Computed values

formula; space group; case; functional; remark; result
TiN(111) slab capped by a complete O plane in place of the next N plane, with one O–H bond per three capping O atoms; -; "C atom (in a molecule with no bond to the surface; bonded to 3 H and O) of intact adsorbed MeOH, at a coverage of 1.08/nm²"; r2SCAN ΔSCF on r2SCAN+rVV10 geometries; "not checked against measurements; an idealized termination; the hole is probably overscreened in this small cell; a charge-transfer final state, so the main line may lie higher"; "core-level C 1s binding-energy shift (relative to C bonded to 3 H and O in gaseous MeOH, after adding the adsorbate-free surface's work function) -1.52 eV; final-state (screening) part of the C 1s shift (relative to C bonded to 3 H and O in gaseous MeOH, after adding the adsorbate-free surface's work function) -1.46 eV"
the aqueous cleavage of the Si-N bond of Si(OH)3-NH2 (a cluster model of silicon nitride) by HF; -; 1 further explicit water, etchant at 1 mol/L, associative path; r2SCAN-D4/SMD//B3LYP-D4; "this method missed its lab check; the change with temperature is unreliable; another of the molecules may react from a side branch more easily; ωB97M-V's Si-N barriers are far below those from measured etch rates"; log10 of the Eyring rate per bond in s⁻¹ (80 °C, 1 mol/L of etchant) 8.7
a-In–Ga–Zn–O with cation ratio In:Ga:Zn = 2:1:1; -; "In atom (bonded to 5 O and 1 H; to 6 O without the defect; 1.94 Å from the defect) at an O vacancy holding one H (charge +1; as H on metal; the missing O was bonded to 3 In; nearest metals In at 1.9 Å, In at 2.1 Å, In at 2.3 Å, In at 3.1 Å and Ga at 3.3 Å)"; HSE06 on r2SCAN geometries; "such values missed their lab check, which had only other elements; a learned potential made the glass"; quadrupole coupling C_Q of ¹¹⁵In -68 MHz
dissociation of adsorbed cyclo[CH(SiI)CHCHCHCH] into adsorbed cyclo[CH(Si)CHCHCHCH] and adsorbed I on the Si/Ti-terminated C54-TiSi₂(131) slab (axis convention a < b < c); -; -; r2SCAN+rVV10//rev-vdW-DF2; the same calculation in rev-vdW-DF2 missed its lab check; activation barrier from the adsorbed reactant 0.40 eV
bare Rh(111); -; "band of the bend of CH bonded to two C and Ru (mixed with the C-C stretch of CH bonded to two C and Ru; the 3rd highest in wavenumber of 6 such; 2 modes per cell) at the reacting site after the step RuCp2 → Ru(C5H5)* + C5H5*, 1.0 nm² cell"; r2SCAN+rVV10; "not checked against measurements; the product may have lower forms"; infrared intensity (per cell, field normal to the surface) 0.9 km/mol
Ge(100)-(2×1) with coadsorbed SH and H (one pair per dimer, all SH along one edge of the dimer row); -; "band of the Ge-S stretch of S bonded to Ge and Hf (mixed with the Hf-S stretch of S bonded to Ge and Hf; one mode per cell) at the reacting site after the step S-H* + Hf(NMe2)4 → S-Hf(NMe2)3* + HNMe2, lateral cell size 1.3 nm²"; rev-vdW-DF2; the product may have lower forms; mean length of the stretching bonds 2.239 Å
zinc-blende GaAs; F4̄3m, cubic; substitutional Ir impurity at the Ga site (IrGa), charge 0, spin 1, about Cs symmetry, nucleus: As with 1 Ir at 2.40 Å and 3 Ga at 2.45 to 2.49 Å, 2.4 Å from the atom with the most spin, mean of 2 alike; r2SCAN on HSE06 geometries; "the ground state is unsure; the isotropic part lacks core polarization; in a test radical the isotropic part was over 25% off the all-electron value"; "isotropic ⁷⁵As hyperfine coupling a 62.5 MHz; axial ⁷⁵As hyperfine coupling b (A∥ = a + 2b) 15.4 MHz"
fluorinated bixbyite Y2O3(111), with 3.1 bridging F per nm²; -; "F atom (in C5HF6O2; bonded to C; 3.2 Å above the adsorbate-free surface's top heavy atom; one of 3 alike) of reacted hexafluoroacetylacetone (enol) (split into C5HF6O2 (on Y) and H (on O)), coverage 0.52 per nm²"; PBEsol ΔSCF on r2SCAN+rVV10 geometries; "not checked against measurements; other products may be lower"; core-level F 1s binding-energy shift (relative to F bonded to C in gaseous Hhfac, a mean over 3 such atoms) -1.24 eV
reaction Ni(CH2CHCH2)(Cp)* → Ni(CH2CHCH2)* + (Cp)* on Ni/Si-terminated NiSi(111) precovered with 2.6 N(CH3)2 per nm²; -; simulation cell of 1.16 nm² in the surface plane; r2SCAN+rVV10//rev-vdW-DF2; "the same calculation in rev-vdW-DF2 missed its lab check on clean surfaces' barriers; the barrier may be too high, as the path starts above the reactants' lowest state; the layer rearranges into a higher form than its reference, and a lower one may exist; the clean surface was searched harder than the layer; it binds differently on the clean surface; the clean surface's value is doubtful"; energy of the transition state less that on the clean surface, both relative to the gas 1.19 eV
α-Al2O3; R-3c; Ga on Al's site next to interstitial H, net spin 0 μB at charge -1 and 1 μB at charge -2; HSE06; "from an extrapolated curve; such values missed their lab check"; "relaxation energy (charge -2, from the geometry of charge -1) 1.68 eV; Huang Rhys factor (charge -2, from the geometry of charge -1) 31"
a layer of atomic O on the Pt(111) surface; -; 14.8 O atoms/nm²; r2SCAN+rVV10 on rescaled rev-vdW-DF2 geometries; "the same calculation in rev-vdW-DF2 missed its lab check on pure metals; metastable, as a structure with a displaced host atom lies over 1 eV lower"; mean adsorption energy per O atom (O taken from gaseous H2O minus H2, negative if exothermic) 2.13 eV
Al₂MgO₄ spinel; -; substitutional Pt impurity at the Al site (PtAl); r2SCAN; this charge state isn't settled; "distance from the Pt atom to its nearest neighbour, O (charge +2) 1.99 Å; displacement of the Pt atom from the lattice site (charge +2) 0.01 Å; distance from the Pt atom to its nearest neighbour, O (charge +1) 2.02 Å; displacement of the Pt atom from the lattice site (charge +1) 0.00 Å; distance from the Pt atom to its nearest neighbour, O (charge 0) 2.05 Å; displacement of the Pt atom from the lattice site (charge 0) 0.02 Å"
near-interfacial O_i defect in the a-HfO₂/single-layer WS₂ heterostructure; -; 0.1 Å into the monolayer WS2 from interface 1, bonded to 1 S at charge 0, bonded to 1 H + 1 Hf at charge -2; TASK; "one site in one model; the defect moves or rebonds away from this site; the same calculation in HSE06 missed its lab check"; effective correlation energy U (charge -1) -1.62 eV
Ta₃N₅ glass; -; one Ar atom, lowest-energy site in one cell, centered 0.3 Å from the nearest atom of the pristine glass, shortest contact Ar–Ta 2.81 Å; PBE0-D3(BJ) on r2SCAN+rVV10 geometries; "not checked against measurements; a learned potential made the glass; bonds of the glass change"; solution energy (from the free gas, negative if bound) 1.83 eV
solid Ru(C5Me5)(C5H7N2) (C5H7N2 has SMILES Cc1cc(C)[n-]n1); -; molecular solid, SG P212121, 4 f.u./primitive cell; rev-vdW-DF2; "this method missed its lab check on differences between like compounds; melting and decomposition are ignored; this method overstates metal-organics' vapor pressures, on average over tenfold; this functional's sublimation energies depend on the pseudopotentials"; log10 of the vapor pressure in Pa (75 °C) -0.3
regular Al-O bond near the interface of Al₂O₃-covered Si(001); -; 1.8 Å into the amorphous Al2O3 from interface 1, the upper (001) face of Si against Al2O3, total charge 0, reaction: Al-O + H2 → Al-H + H-O; r2SCAN; "one path at one site in one model; only H's modes are counted, with one too many at the saddle; not checked against measurements"; "zero-point correction to the forward barrier (with hydrogen) 0.056 eV; zero-point correction to the forward barrier (with deuterium) 0.040 eV; zero-point correction to the reverse barrier (with hydrogen) -0.091 eV; zero-point correction to the reverse barrier (with deuterium) -0.065 eV; zero-point correction to the reaction energy (with hydrogen) 0.147 eV; zero-point correction to the reaction energy (with deuterium) 0.104 eV"